{"formula": "tetragonal CuAlSe2(110)/orthorhombic ZrGeTe4(010) junction", "xc": "r2SCAN+rVV10", "ideal work of separation [J/m2]": 0.31, "shortest distance across the interface [Å]": 2.77, "interface dipole [eV]": 0.65}
{"formula": "Ge/Hg0.3125Zn0.6875S0.75Te0.25 on Ge(110)", "xc": "HSE06+SOC", "valence band offset E_v(Ge) − E_v(Hg0.3125Zn0.6875S0.75Te0.25) [eV]": 0.965, "theoretical band gap of Ge [eV]": 0.716, "theoretical band gap of Hg0.3125Zn0.6875S0.75Te0.25 [eV]": 1.315}
{"formula": "Rh on Si(001)", "xc": "r2SCAN with HSE06 band edges", "Schottky barrier Φ_n [eV]": 0.58, "Schottky barrier Φ_p [eV]": 0.54, "measured": "Rh on Si: Schottky barrier for electrons = 0.72 eV (300 K, n-type; average where reported values spread)"}
{"formula": "tetragonal MgAs4(100)/orthorhombic MoO3(100) junction", "xc": "r2SCAN+rVV10", "ideal work of separation [J/m2]": 0.51, "shortest distance across the interface [Å]": 1.95, "interface dipole [eV]": -2.17}